a-InGaZnO₄ terminated by OH at an areal density of 6.9 nm⁻², band of the symmetric Ga-O stretch of OH bonded to Ga and W (mixed with the bend of OH bonded to Ga and W; one mode per cell) at the reacting site after the step O-WF5* + H2O → O-WF4(OH)* + HF (earlier: WF6 binds at O-H and loses F as HF), 1.2 nm² surface cell by rev-vdW-DF2 (remark: not checked against measurements; one small patch, and a learned potential made the glass; the product may have lower forms) -> IR intensity per cell with the field normal to the surface 5.0 km/mol